Computed values

When GdO₅Ti₂ (Pbam) is calculated with r2SCAN+U, the rms displacement at 298 K (O, a) is 0.091 Å, the rms displacement at 298 K (O, b) is 0.086 Å and the rms displacement at 298 K (O, c) is 0.075 Å. We ran DFT (r2SCAN) on CaHf(AsO4)2 (I-4m2) and found that its rms displacement at 298 K (Ca, c) is 0.064 Å, its rms displacement at 298 K (Ca, perpendicular to c) is 0.071 Å, its rms displacement at 298 K (Hf, c) is 0.053 Å, its rms displacement at 298 K (Hf, perpendicular to c) is 0.066 Å, its rms displacement at 298 K (As, c) is 0.051 Å and its rms displacement at 298 K (As, perpendicular to c) is 0.065 Å. We ran DFT (r2SCAN) on KLiO₄S (P31c) and found that its rms displacement at 298 K (K, c) is 0.131 Å, its rms displacement at 298 K (K, perpendicular to c) is 0.143 Å, its rms displacement at 298 K (Li, c) is 0.124 Å, its rms displacement at 298 K (Li, perpendicular to c) is 0.131 Å, its rms displacement at 298 K (S, c) is 0.100 Å and its rms displacement at 298 K (S, perpendicular to c) is 0.105 Å. When Co₃Fe₃Si₂ (R3m) is calculated with DFT (r2SCAN), the rms displacement at 298 K (Fe, c) is 0.056 Å, the rms displacement at 298 K (Fe, perpendicular to c) is 0.056 Å, the rms displacement at 298 K (Co, c) is 0.058 Å, the rms displacement at 298 K (Co, perpendicular to c) is 0.057 Å, the rms displacement at 298 K (Si, c) is 0.063 Å and the rms displacement at 298 K (Si, perpendicular to c) is 0.062 Å. We ran DFT (r2SCAN) on MgB4 (Pnma) and found that its rms displacement at 298 K (Mg, a) is 0.086 Å, its rms displacement at 298 K (Mg, b) is 0.119 Å, its rms displacement at 298 K (Mg, c) is 0.070 Å, its rms displacement at 298 K (B, a) is 0.065 Å, its rms displacement at 298 K (B, b) is 0.059 Å and its rms displacement at 298 K (B, c) is 0.064 Å. We ran DFT (r2SCAN) on Ca9O2F14 (P-3) and found that its rms displacement at 298 K (Ca, c) is 0.084 Å, its rms displacement at 298 K (Ca, perpendicular to c) is 0.086 Å, its rms displacement at 298 K (O, c) is 0.087 Å, its rms displacement at 298 K (O, perpendicular to c) is 0.082 Å, its rms displacement at 298 K (F, c) is 0.103 Å and its rms displacement at 298 K (F, perpendicular to c) is 0.105 Å. We ran r2SCAN+rVV10 on BrCuSe₂ (P2₁/c) and found that its rms displacement at 298 K (Cu, a) is 0.115 Å, its rms displacement at 298 K (Cu, b) is 0.144 Å, its rms displacement at 298 K (Cu, c) is 0.169 Å, its rms displacement at 298 K (Se, a) is 0.116 Å, its rms displacement at 298 K (Se, b) is 0.133 Å and its rms displacement at 298 K (Se, c) is 0.148 Å. When Dy₂O₂S (P3̄m1) is calculated with DFT (r2SCAN), the rms displacement at 298 K (Dy, c) is 0.063 Å, the rms displacement at 298 K (Dy, perpendicular to c) is 0.062 Å, the rms displacement at 298 K (O, c) is 0.071 Å, the rms displacement at 298 K (O, perpendicular to c) is 0.073 Å, the rms displacement at 298 K (S, c) is 0.068 Å and the rms displacement at 298 K (S, perpendicular to c) is 0.074 Å. We ran DFT (r2SCAN) on SrCa4S5 (C2/m) and found that its rms displacement at 298 K (S, a) is 0.087 Å, its rms displacement at 298 K (S, b) is 0.087 Å and its rms displacement at 298 K (S, c) is 0.087 Å. We ran DFT (r2SCAN) on InO₆TeY (P3̄1c) and found that its rms displacement at 298 K (Y, c) is 0.063 Å, its rms displacement at 298 K (Y, perpendicular to c) is 0.071 Å, its rms displacement at 298 K (In, c) is 0.091 Å, its rms displacement at 298 K (In, perpendicular to c) is 0.059 Å, its rms displacement at 298 K (Te, c) is 0.063 Å and its rms displacement at 298 K (Te, perpendicular to c) is 0.053 Å. We ran DFT (r2SCAN) on FLiN₈Si₄Sr₄ (P4nc) and found that its rms displacement at 298 K (N, c) is 0.078 Å, its rms displacement at 298 K (N, perpendicular to c) is 0.075 Å, its rms displacement at 298 K (F, c) is 0.102 Å and its rms displacement at 298 K (F, perpendicular to c) is 0.093 Å. When BiCa₂GaO₆ (P2₁/c) is calculated with DFT (r2SCAN), the rms displacement at 298 K (Ga, a) is 0.065 Å, the rms displacement at 298 K (Ga, b) is 0.063 Å, the rms displacement at 298 K (Ga, c) is 0.062 Å, the rms displacement at 298 K (O, a) is 0.083 Å, the rms displacement at 298 K (O, b) is 0.083 Å and the rms displacement at 298 K (O, c) is 0.085 Å. We ran DFT (r2SCAN) on BO₉WY₃ (P6₃) and found that its rms displacement at 298 K (Y, c) is 0.066 Å, its rms displacement at 298 K (Y, perpendicular to c) is 0.069 Å, its rms displacement at 298 K (W, c) is 0.056 Å, its rms displacement at 298 K (W, perpendicular to c) is 0.059 Å, its rms displacement at 298 K (B, c) is 0.075 Å and its rms displacement at 298 K (B, perpendicular to c) is 0.071 Å. We ran DFT (r2SCAN) on Ag₂Nb₄O₁₁ (Cc) and found that its rms displacement at 298 K (O, a) is 0.097 Å, its rms displacement at 298 K (O, b) is 0.088 Å and its rms displacement at 298 K (O, c) is 0.094 Å. We ran r2SCAN+rVV10 on CdSe (R3m) and found that its rms displacement at 298 K (Cd, c) is 0.152 Å, its rms displacement at 298 K (Cd, perpendicular to c) is 0.150 Å, its rms displacement at 298 K (Se, c) is 0.133 Å and its rms displacement at 298 K (Se, perpendicular to c) is 0.132 Å. When hexagonal GeSb₂Te₄ (R3̄m) is calculated with r2SCAN+rVV10, the rms displacement at 298 K (Ge, c) is 0.152 Å, the rms displacement at 298 K (Ge, perpendicular to c) is 0.131 Å, the rms displacement at 298 K (Sb, c) is 0.141 Å, the rms displacement at 298 K (Sb, perpendicular to c) is 0.113 Å, the rms displacement at 298 K (Te, c) is 0.110 Å and the rms displacement at 298 K (Te, perpendicular to c) is 0.098 Å. When BaOSb₂Sr₃ (I4mm) is calculated with r2SCAN+rVV10, the rms displacement at 298 K (Ba, c) is 0.110 Å, the rms displacement at 298 K (Ba, perpendicular to c) is 0.109 Å, the rms displacement at 298 K (Sr, c) is 0.108 Å, the rms displacement at 298 K (Sr, perpendicular to c) is 0.100 Å, the rms displacement at 298 K (Sb, c) is 0.096 Å and the rms displacement at 298 K (Sb, perpendicular to c) is 0.098 Å. We ran DFT (r2SCAN) on Na2GeTeO6 (P-31c) and found that its rms displacement at 298 K (Na, c) is 0.100 Å, its rms displacement at 298 K (Na, perpendicular to c) is 0.105 Å, its rms displacement at 298 K (Ge, c) is 0.074 Å, its rms displacement at 298 K (Ge, perpendicular to c) is 0.062 Å, its rms displacement at 298 K (Te, c) is 0.074 Å and its rms displacement at 298 K (Te, perpendicular to c) is 0.057 Å. We ran DFT (r2SCAN) on B₅Ba₂LiO₁₀ (P2₁/m) and found that its rms displacement at 298 K (B, a) is 0.079 Å, its rms displacement at 298 K (B, b) is 0.081 Å, its rms displacement at 298 K (B, c) is 0.086 Å, its rms displacement at 298 K (O, a) is 0.103 Å, its rms displacement at 298 K (O, b) is 0.092 Å and its rms displacement at 298 K (O, c) is 0.103 Å. When MoO₆Sr₄ (C2/c) is calculated with r2SCAN+U, the rms displacement at 298 K (Sr, a) is 0.081 Å, the rms displacement at 298 K (Sr, b) is 0.084 Å, the rms displacement at 298 K (Sr, c) is 0.082 Å, the rms displacement at 298 K (Mo, a) is 0.060 Å, the rms displacement at 298 K (Mo, b) is 0.065 Å and the rms displacement at 298 K (Mo, c) is 0.060 Å. When Li₄O₇P₂ (P1̄) is calculated with DFT (r2SCAN), the rms displacement at 298 K (O, a) is 0.100 Å, the rms displacement at 298 K (O, b) is 0.105 Å and the rms displacement at 298 K (O, c) is 0.095 Å. When CuGd₃S₇Si (P6₃) is calculated with DFT (r2SCAN), the rms displacement at 298 K (Gd, c) is 0.089 Å, the rms displacement at 298 K (Gd, perpendicular to c) is 0.082 Å, the rms displacement at 298 K (Cu, c) is 0.130 Å, the rms displacement at 298 K (Cu, perpendicular to c) is 0.088 Å, the rms displacement at 298 K (Si, c) is 0.072 Å and the rms displacement at 298 K (Si, perpendicular to c) is 0.082 Å. When AgNbRb₂Se₄ (Fddd) is calculated with r2SCAN+rVV10, the rms displacement at 298 K (Rb, a) is 0.198 Å, the rms displacement at 298 K (Rb, b) is 0.187 Å, the rms displacement at 298 K (Rb, c) is 0.161 Å, the rms displacement at 298 K (Ag, a) is 0.112 Å, the rms displacement at 298 K (Ag, b) is 0.183 Å and the rms displacement at 298 K (Ag, c) is 0.214 Å. We ran DFT (r2SCAN) on GeSn₃ (P4̄m2) and found that its rms displacement at 298 K (Sn, c) is 0.108 Å, its rms displacement at 298 K (Sn, perpendicular to c) is 0.111 Å, its rms displacement at 298 K (Ge, c) is 0.110 Å and its rms displacement at 298 K (Ge, perpendicular to c) is 0.108 Å.